Simulation summary

NiMn [Amm2], at 15 GPa | DFT (PBEsol) | magnetic moment: 0.00 μB/atom
Co1 Cu1 H4 O4 [P-1, No. 2] | hybrid DFT (HSE06) | magnetic moment: 0.40 μB/atom
ordered VS1.5Se0.5, free-standing 2D crystal | HSEsol | magnetic moment: 0.33 μB/atom
alpha-MnS [Fm-3m, No. 225], (001) plane strained biaxially by +2.4% | revPBE (remark: not the ground state) | magnetic moment: 2.33 μB/atom
Mo3 S5 Se3 Ta1 [P3m1, No. 156], (0001) plane strained biaxially by +2% | DFT (LDA) | magnetic moment: 0.00 μB/atom
Co4SnGe [P-6m2] | DFT (LDA) | magnetic moment: 0.00 μB/atom
Ni1 O1 [Fm-3m, No. 225] | WC (remark: not the ground state) | magnetic moment: 0.82 μB/atom
SrMnCO2 [Pmmm] | DFT (r2SCAN) | magnetic moment: 0.00 μB/atom
CaMn2Sb2 [P-3m1] | DFT (PBEsol) | magnetic moment: 0.00 μB/atom
Co1 Mg1 O2 [R-3m, No. 166], at 4 GPa | DFT (PBEsol) | magnetic moment: 0.75 μB/atom
Fe1 Pt3 [R-3m, No. 166] | optB86b-vdW | magnetic moment: 0.87 μB/atom [observed: Fe1 Pt3 (disordered fcc, Fm-3m): saturation moment per atom = 1 μB (disordered by cold working, low temperature)]
Co2 Ge2 Th1 [P4/nmm, No. 129] | DFT (r2SCAN) | magnetic moment: 0.12 μB/atom
Co10 Ga2 In3 Si1 [Pm, No. 6] | DFT (PBE) | magnetic moment: 0.56 μB/atom
O6 Ru1 Sn1 Sr2 [I4/m, No. 87], under uniaxial strain of -1.6% in the [001] direction | DFT (PBEsol) | magnetic moment: 0.20 μB/atom
B6 In2 Mn21 [Fm-3m, No. 225] | DFT (PBE) | magnetic moment: 0.79 μB/atom
F2 Fe1 O6 V3 [Amm2, No. 38] | DFT (r2SCAN) | magnetic moment: 0.74 μB/atom